r2SCAN predicts that In3Sn4 (I4/mmm) has an unscreened free-carrier plasma energy ħω_p of 9.21 eV, a lowest principal unscreened plasma frequency of 8.57 eV, an energy of the lowest-lying plasmon of 12.24 eV, a plasmonic FOM (−Re ε/Im ε) at 633 nm of 1.7, a solar-weighted absorptance of an optically thick sample of 12 % and a T_vis of a 10 nm film of 11 %.
r²SCAN+rVV10 predicts that Br5 Cs2 I1 Sn1 (I4mm, No. 107) has a mean net atomic charge of Cs from Bader analysis of 0.85 e, a mean net atomic charge of Sn from Bader analysis of 1.71 e, a mean net atomic charge of I from Bader analysis of -0.47 e and a mean net atomic charge of Br from Bader analysis of -0.59 e.
r²SCAN+rVV10 gives C₈H₁₈Cl₂Cu₂S₂ (P2₁/c, No. 14) a CBM effective mass of 4.00 m_0.
r²SCAN+rVV10 predicts that Cs2NiCrSe4 (C2/c) has a maximum spin moment within an atomic sphere of 1.81 μ_B.
r²SCAN+rVV10 predicts that Se3 Si1 Te3 Y8 (R3̄m, No. 166) has a theoretical band-gap energy of 0.00 eV.
r2SCAN gives Cu1 Gd1 O1 Te1 (P4/nmm, No. 129) a principal EFG component V_zz at the Te site of 9.07 ×10²¹ V/m² and a quadrupole asymmetry parameter for tellurium of 0.00.
r2SCAN gives Bi2 Fe1 Hf2 Pt1 (I4̄2d, No. 122) a theoretical band-gap energy of 0.33 eV.
HSE06 gives Bi1 La1 O3 (R3c, No. 161) a theoretical band-gap energy of 4.39 eV.
r2SCAN gives Ag3 Al4 Ca2 Sn1 (P4̄m2, No. 115) a small-sphere absorption in water over the 400–700 nm range of 15 μm²/μm³ and a small-sphere absorption in water over the 700–1350 nm range of 7.9 μm²/μm³.
r2SCAN predicts that Cu2 Y1 (P6/mmm, No. 191) has a perceptual lightness L* of 87, an a* coordinate in CIELAB color space of 2, a b* (CIELAB color) of 27 and a chroma in the CIE L*a*b* colour space of 27.
r2SCAN gives Ni14 Ta1 W1 (P4/mmm, No. 123) a theoretical band-gap energy of 0.00 eV.
r²SCAN+SOC predicts that Br4 Na1 Rb1 Zn1 (P2₁/m, No. 11) has a bandgap (r2SCAN, SOC included) of 4.22 eV.
r2SCAN gives YPd2Al2 (I4/mmm) an unscreened free-carrier plasma energy ħω_p of 6.30 eV, a lowest principal unscreened plasma frequency of 4.71 eV, an energy of the lowest-lying plasmon of 14.03 eV, a plasmonic FOM (−Re ε/Im ε) at 633 nm of 1.8, a solar-weighted absorptance of an optically thick sample of 27 % and a T_vis of a 10 nm film of 48 %.
r2SCAN gives Fe1 P2 Ru1 Sc1 (I4̄m2, No. 119) a minimum iron–phosphorus bond distance d_min of 2.25 Å, a minimum ruthenium–phosphorus bond distance d_min of 2.25 Å and a minimum scandium–phosphorus bond distance d_min of 2.96 Å.
r²SCAN shifted to the HSE06 gap gives N2 Pu1 Sr1 (P6₃/mmc, No. 194) an ordinary refractive index at 589 nm of 4.08 and a n (E ∥ c, λ = 589 nm) of 2.51.
r2SCAN gives As2 Ba1 Nb1 Rh1 (I4̄m2, No. 119) a shear modulus of elasticity of 21.0 GPa, an elastic modulus of 57.6 GPa, a ν of 0.37, a theoretical density of 7.03 g cm⁻³, a K of 74.9 GPa and an A^U of 0.36.